DFT results

the reaction CH3CHCH* → CH2CHCH* + H* on Co/Si-terminated CoSi2(110) was studied in harmonic transition-state theory on optB88-vdW//rev-vdW-DF2 (remark: the same calculation in rev-vdW-DF2 missed its lab check on barriers), where its log10 of the forward rate constant in s⁻¹ (200 °C) equals 3.2, its log10 of the forward rate constant in s⁻¹ (300 °C) equals 4.8, its log10 of the forward rate constant in s⁻¹ (400 °C) equals 5.9 and its log10 of the backward rate constant in s⁻¹ (300 °C, per site at unit coverages) equals 5.6. Within harmonic transition-state theory on rev-vdW-DF2, the surface reaction cyclo[CCHCHCHCH](ads) → cyclo[CCCHCHCH](ads) + H(ads) on Mo(110) (remark: this method missed its lab check on barriers) is found to have a log10 of the forward rate constant in s⁻¹ (200 °C) of 8.4, a log10 of the forward rate constant in s⁻¹ (300 °C) of 9.3, a log10 of the forward rate constant in s⁻¹ (400 °C) of 9.9 and a log10 of the backward rate constant in s⁻¹ (300 °C, per site at unit coverages) of 3.8. Within DFT-LDA, a 5-layer stack of WS2 in AbA BcB CbC AcA CbC stacking (sites lettered from the bottom, anions in capitals) (remark: not checked against measurements) is found to have a lattice constant (fixed at the lone layer's) of 3.131 Å, an electrostatic potential step (vacuum above minus below) of -80.7 mV and an out-of-plane 2D polarization (positive upward) of -0.715 pC/m. H2 adsorbed on Ir(111) precovered with 13.6 F per nm² (1.03 nm² cell) was studied in rev-vdW-DF2 (remark: this method missed its lab check on clean surfaces; it binds differently on the clean surface), where its change in adsorption energy from the clean surface (positive if weaker) equals -0.81 eV. Within HSE06 hybrid DFT, Al_Si in Si2N2O (Cmc2_1) (in its lowest form at each charge) (remark: the supercell may bias an open shell's anisotropy; not checked against measurements) is found to have a lowest principal value of the elastic dipole (positive if it expands the crystal) (charge +1, Fermi level at the valence band top) of 2.5 eV, a middle principal value of the elastic dipole (positive if it expands the crystal) (charge +1, Fermi level at the valence band top) of 3.8 eV and a highest principal value of the elastic dipole (positive if it expands the crystal) (charge +1, Fermi level at the valence band top) of 7.3 eV. Within HSE06 hybrid DFT, hexagonal NbB2 (r2SCAN structure) is found to have a mean Fermi velocity of 10.3 ×10⁵ m/s. Within LAK on r²SCAN geometries, an O atom (bonded to 2 In and 1 Ga at 1.84 to 2.18 Å) in amorphous In-Ga-Zn oxide (In:Ga:Zn = 3:2:1) (defect-free, quenched sample 2) (remark: such values missed their lab check; a learned potential made the glass) is found to have a quadrupole coupling C_Q of ¹⁷O of 6.13 MHz. Within ωB97M-V//r²SCAN+rVV10, the reaction O-H* + SiH(NMe2)3 → O-Si(NMe2)3* + H2 (first ligand exchange) on low-cristobalite SiO2(101) with 4.9 single silanol groups per square nanometre (1.63 nm² cell) (remark: not checked against measurements) is found to have an adsorption energy before reaction (negative if bound) of -0.98 eV, a reaction energy (from the separated reactants to the separated products) of -1.88 eV, a reaction energy (from the separated reactants to the adsorbed products, before desorption) of -1.94 eV and a desorption energy of the gaseous product of 0.06 eV. the 8-formula-unit anatase TiO2 cell containing 1 Be_Ti and 2 F_O (lowest arrangement found, stress-free, space group P1, the ideal anatase cell's axes a ≤ b, single domain at 0 K and fixed strain) was studied in DFT (PBEsol) (remark: the same calculation in r2SCAN+rVV10 missed its lab check; the cell is polar, so this may be a frozen ferroelectric's response), where its mean static permittivity equals 39.4, its static permittivity along a equals 53.8, its static permittivity along b equals 40.3 and its static permittivity along c equals 24.1. dissociative electron capture by Co(CO)2(NO)(PH3) in the gas phase giving Co(CO)2(PH3) + NO⁻ was studied in r²SCAN-D4//ωB97X-D3(BJ) (remark: not checked against measurements), where its thermochemical threshold energy at 0 K equals 2.44 eV. The reaction SiCl3CH3(g) → SiCl2CH3* + Cl* (dissociative adsorption; SiCl2CH3 goes to the C atom and Cl to the Si atom) at an atom of a step's edge and the lower terrace's nearest (bare Si and bare C) on otherwise H-terminated 4H-SiC(000-1) with bilayer steps (2.62 nm² cell) was studied in transition-state theory on r²SCAN+rVV10 (remark: this method missed its lab check on barriers), where its log10 of the rate of crossing the barrier in s⁻¹ (from the gas at 1 Torr, per free site, 1100 °C) equals 0.0, its log10 of the rate of crossing the barrier in s⁻¹ (from the gas at 1 Torr, per free site, 1350 °C) equals 0.2, its log10 of the rate of crossing the barrier in s⁻¹ (from the gas at 1 Torr, per free site, 1600 °C) equals 0.3, its log10 of the rate constant of crossing the barrier in s⁻¹ (from the adsorbed state, 1100 °C) equals 9.4, its log10 of the rate constant of crossing the barrier in s⁻¹ (from the adsorbed state, 1350 °C) equals 9.7 and its log10 of the rate constant of crossing the barrier in s⁻¹ (from the adsorbed state, 1600 °C) equals 10.0. The reaction O-H* + MoO2Cl2 → O-MoO2Cl* + HCl on amorphous HfO2 with 6.7 OH per nm² (1.19 nm² cell) was studied in ωB97M-V//r²SCAN+rVV10 (remark: not checked against measurements; one patch of a glass that a learned potential made), where its reaction energy (from the separated reactants to the adsorbed products) equals -1.26 eV, its reaction energy (from the separated reactants to the separated products) equals -0.99 eV and its desorption energy of the gaseous product equals 0.28 eV.